Simulation summary

DFT-HSE06 predicts that an O vacancy with 2 N in place of 2 O beside it near the interface of amorphous SiO2 on β-Ga2O3(-201) (interface 1, 1.0 Å deep in β-Ga2O3) (remark: one site in one model; involves a charge at which two N have bonded as N2 or its anion; the defect moves or rebonds away from this site; includes a wider rearrangement of the stack; this method missed its lab check) has a transition level above valence band of β-Ga2O3 (+4/+1) of 2.14 eV.